Cd diffusion along the Σ5 (310)[001] symmetric tilt grain boundary in fcc Cu
functional: RPBE
remark: the same calculation in r2SCAN missed its lab check; may depend on the cell's width
migration energy of the substitutional cadmium–copper vacancy complex along [001]: 1.22 eV
energy barrier for Cd interstitial or interstitialcy migration along [001]: 1.23 eV